DFT results

* Na2TlBiI4Br2 (P1): vdW-DF-C09 (remark: doubtful: it includes the strain energy of another functional's geometry) alloy formation enthalpy from the R3 parent compounds Na$_2$TlBiI$_6$ and Na$_2$TlBiBr$_6$ 6.800 meV per atom